Calculated properties

| Formula | Symmetry | Method | MgB4–CaB4 mixing energy (Pnma endmembers as reference) [meV per atom] |
|---|---|---|---|
| calcium magnesium boride CaMgB8 | Pmn21, No. 31 | DFT (r2SCAN) | 22.61 |